With r2SCAN+rVV10, we obtain for a neutral Re-on-Se antisite (site 1 of 4) in NbW2ReSe8 (Imm2) (24-atom cell) a M_tot per cell of 3 μ_B and a max. atomic spin moment m_s of 2.181 μ_B.

With r2SCAN meta-GGA, we obtain for neutral interstitial oxygen (O_{i}) in intermetallic Ta2VW3 (P4/mmm) (24-site supercell) an electronic DOS in a window of about ±0.4 eV centered on the Fermi energy of 0.580 states/eV per atom.